First-principles data

crystal  symmetry  system  theory  remark  isotropic ²⁹Si hyperfine coupling a [MHz]  axial ²⁹Si hyperfine coupling b (A∥ = a + 2b) [MHz]
4H-SiC  P63mc, no. 186  F substitutional on C next to a vanadium substitutional on Si, 4H polytype, charge +3, spin 1/2, on the quasi-cubic site of C and the quasi-cubic site of Si, about C1 symmetry, nucleus: Si with 4 C at 1.85 to 1.94 Å and 1 V at 2.62 Å, 2.62 Å from the atom with the most spin  DD-PBE0 on HSE06 geometries  the isotropic part lacks core polarization  -34.2  -1.13